[PBE0-D3(BJ)//ωB97X-D3(BJ)] loss of NH2 from MgF(NH2) to give MgF in the gas phase (remark: not checked against measurements): BDE at 0 K = 3.33 eV
[r2SCAN-D4//ωB97X-D3(BJ)] gas-phase dissociation SiMe3(SMe) → SiMe2(SMe) + CH3 (remark: not checked against measurements): BDE at 0 K = 3.52 eV
[PBE0-D3(BJ)//ωB97X-D3(BJ)] gas-phase dissociation SiMeI → SiMe + I (remark: not checked against measurements): BDE at 0 K = 3.11 eV
[ωB97M-V//ωB97X-D3(BJ)] gas-phase dissociation NEtMe2 → NEtMe + CH3, parent molecule: ethyldimethylamine (remark: not checked against measurements): BDE at 0 K = 3.24 eV
[ωB97M-V//ωB97X-D3(BJ)] gas-phase dissociation AsH2(NEt2) → AsH2 + NEt2 (remark: not checked against measurements): BDE at 0 K = 2.18 eV
[PBE0-D3(BJ)//ωB97X-D3(BJ)] the gas-phase dissociation MoCl(CO)4 → Mo(CO)4 + Cl (remark: not checked against measurements): BDE at 0 K = 3.06 eV
[PBE0-D3(BJ)//ωB97X-D3(BJ)] SiCl2(SH) → SiCl(SH) + Cl (gas phase) (remark: not checked against measurements): BDE at 0 K = 2.97 eV
[CCSD(T)//ωB97X-D3(BJ)] Se(OH) → Se + OH (gas phase) (remark: not checked against measurements): BDE at 0 K = 2.77 eV
[r2SCAN-D4//ωB97X-D3(BJ)] COBr2 → COBr + Br (gas phase) (remark: not checked against measurements): BDE at 0 K = 2.50 eV
[CCSD(T)//ωB97X-D3(BJ)] loss of OH from TeO(OH)2 to give TeO(OH) in the gas phase (remark: not checked against measurements): BDE at 0 K = 3.27 eV
[ωB97M-V//ωB97X-D3(BJ)] the gas-phase dissociation WO(OMe) → W(OMe) + O (remark: not checked against measurements; a ground state's spin is unsure): BDE at 0 K = 7.47 eV
[ωB97M-V//ωB97X-D3(BJ)] the gas-phase dissociation AlH2(NEtMe) → AlH(NEtMe) + H (remark: not checked against measurements): BDE at 0 K = 3.73 eV